Computed values

1. Sc₆CuTeSe (space group P6̄2c): DFT-PBEsol density of states N(E) averaged over approximately EF ± 0.4 eV 1.114 states/eV per atom, maximum zone-centre vibrational frequency of the computational cell 267.2 1/cm, ΔE relative to the P6̄ configuration 6.223 meV/atom